First-principles data

According to r2SCAN meta-GGA, Zr5Al3 [I4/mcm] has a shear modulus of 58 GPa and a Young's modulus of 147 GPa.
At the derived from r2SCAN, and from the RPA on the lowest face (on RPBE's orbitals, with r2SCAN's relaxation) level, Tc2Al [I4/mmm] shows a ratio of shear modulus times atomic spacing to surface energy by the RPA of 11.4.
At the G0W0@r2SCAN (with r2SCAN's spin-orbit coupling added) level, layered perovskite strontium pyroniobate [Cmc21] shows a computed least direct gap by G0W0 with spin-orbit coupling of 4.81 eV and a computed excess of the least direct gap over the band gap by G0W0 with spin-orbit coupling of 0.23 eV.
At the r2SCAN+rVV10 level, Li2Tl2GeTe4 [Fmm2] shows a net moment of 0.00 μB/atom.